First-principles data

1. monoclinic HfO2 (P21/c), Al on Hf's site next to In on Hf's site, charge -1, spin 1/2, about C1 symmetry, nucleus: Hf with 7 O at 2.07 to 2.21 Å, 3.13 Å from the atom with the most spin: r²SCAN on HSE06 geometries (remark: this charge is never the stable one; the isotropic part lacks core polarization) ¹⁷⁷Hf isotropic hyperfine parameter a<sub>iso</sub> -8.27 MHz, ¹⁷⁷Hf anisotropic hyperfine parameter b (A∥ = a + 2b) -0.35 MHz
2. HfZrO<sub>4</sub> (Pc), Mg on the Hf site adjacent to W on the Hf site, polar orthorhombic phase, Hf and Zr in alternate (001) planes, charge +1, spin 1/2, about C1 symmetry, nucleus: Hf with 7 O at 2.02 to 2.28 Å, 2.28 Å from the atom with the most spin: PBEsol on HSE06 geometries (remark: the isotropic part lacks core polarization) ¹⁷⁷Hf isotropic hyperfine parameter a<sub>iso</sub> -13.5 MHz, ¹⁷⁷Hf anisotropic hyperfine parameter b (A∥ = a + 2b) -0.63 MHz